formula & functional & remark & transition-state Ir–C bond length for the bond being broken [angstrom] & d$_{TS}$(C-O), forming bond [angstrom] & imaginary frequency of the transition state (magnitude, rigid slab) [1/cm] & net Bader charge of the adsorbate at the transition state [e] & ΔE$_{ZPE}$‡ for the forward reaction [eV] \\
\hline
surface reaction Ir(CH$_{2}$CHCH$_{2}$)* + O* = Ir* + CH$_{2}$CH(CH$_{2}$)O* on the (111) facet of Ir & rev-vdW-DF2 & the saddle is only one stage's, and another may be higher; DFT didn't follow the whole path & 2.05 & 2.01 & 431 & -0.65 & -0.06 \\